- AgAu2Ge (Cmcm): DFT (r2SCAN) (remark: doubtful: it includes the strain energy of another functional's geometry) energy of mixing from Ag3Ge and Au3Ge in the P63/mmc structure -41.17 meV/atom